Computed values

An O atom (in a molecule with no bond to the surface; bonded to C and Hf; accepting an H bond from O) of intact adsorbed Hf(MeCp)2Me(OMe) on (101)-oriented α-cristobalite SiO2 with a single-silanol surface concentration of 4.9 × 10¹⁴ cm⁻² (coverage 0.61 per nm²) was studied in r2SCAN+rVV10, where its bond length O-C equals 1.42 Å, its bond length O-Hf equals 2.01 Å, its hydrogen-bond length from H to its acceptor (accepted from O) equals 1.59 Å and its height above the adsorbate-free surface's top heavy atom equals 2.0 Å.
Within r2SCAN+rVV10, an O atom (in C4H11OSi; bonded to C and Si) of reacted SiMe3(OEt) (split into C4H11OSi (on Ru) and CH3 (on Ru)) on bare Ru(0001) (coverage 0.99 per nm²) (remark: other products may be lower) is found to have a bond length O-C of 1.39 Å, a bond length O-Si of 1.69 Å and a height above the adsorbate-free surface's top heavy atom of 3.2 Å.